When a nearest-neighbor Va_{O}–N_{O} pair in monoclinic gallia (charge 0, spin 1/2, on the O site with 3 Ga at a mean 1.91 Å and the O site with 4 Ga at a mean 2.01 Å, about Cs symmetry, nucleus: Ga with 3 O at 1.85 to 1.88 Å, with the most spin) is calculated with PBEsol on HSE06 geometries (remark: this charge is never the stable one), the quadrupole coupling eQVzz/h of ⁶⁹Ga is 24.9 MHz and the net spin on the atom (in its Voronoi cell) is 0.393 electrons.